TlAgZnSiS4 in I-4 by r2SCAN+rVV10 → average volume per atom 22 Å3/atom
WNiYO₆ in Pna2₁, orthorhombic by r2SCAN+U → average volume per atom 11 Å3/atom
Sc2IrTe6 in P-3m1 by r2SCAN+rVV10 → average volume per atom 28 Å3/atom
ordered BiSe₀.₅S₁.₅ in Cmc2₁, orthorhombic by vdW-DF-cx → average volume per atom 25 Å3/atom
Cr₃V₃Nb₄Si₂ in P-6m2, hexagonal by r²SCAN → average volume per atom 14 Å3/atom
Mo₈In₁₅AuO₄₈ in Cm, monoclinic by r2SCANh → average volume per atom 12 Å3/atom
OsTaB in Pnma, orthorhombic by r²SCAN → average volume per atom 13 Å3/atom
Ti2Al2N in R-3m by r²SCAN → average volume per atom 14 Å3/atom
AlMoGe in Cmcm, orthorhombic by r²SCAN → average volume per atom 15 Å3/atom
Y₅Ge₄Se₁₄ in C2/m, monoclinic by r²SCAN → average volume per atom 29 Å3/atom
Al₂La₉BaN₈ in P4mm, tetragonal by r²SCAN → average volume per atom 21 Å3/atom
InAgSi₂O₆ in C2/c, monoclinic by r²SCAN → average volume per atom 12 Å3/atom
Ga₄Au₃Rb in P4/mmm, tetragonal by r2SCAN+rVV10 → average volume per atom 21 Å3/atom
Bi₂Ba₄S₇ in R-3m, rhombohedral by r2SCAN+rVV10 → average volume per atom 30 Å3/atom
Ni3SnGe in P-6m2 by r²SCAN → average volume per atom 14 Å3/atom
SnKOF₃ in Pnma, orthorhombic by HSE06 → average volume per atom 16 Å3/atom